First-principles data

According to HSE06 at r2SCAN's lattice, the nitrogen-carbon pair (N_O–C_O) in m-HfO2 (charge +3, at a 3-fold site of O, C1 symmetry, local vibrational mode: the only one, mainly a stretch of N-C) (remark: its lab check passed, but had no case like this) has a harmonic wavenumber of 2142 cm-1.